ωB97M-V/SMD//B3LYP-D4 run on Hf-O hydrolysis step in acidic wet etching of HfO2 (modeled by the Hf(OH)F2-OHf(OH)3 cluster) with aqueous H3O⁺, 3 further explicit waters, etchant at 1 mol/L, hydrolysis (remark: this method missed its lab check; includes the metal's uptake of water; the metal may hold too few waters; forms with a further bridge, which can be much lower, were left out) finished: electronic energy of the reactant complex relative to the separated reactants = -219.8 kJ/mol, electronic energy of the transition state relative to the separated reactants (Hf-O breaks) = -149.6 kJ/mol, electronic energy of the product complex relative to the separated reactants = -170.0 kJ/mol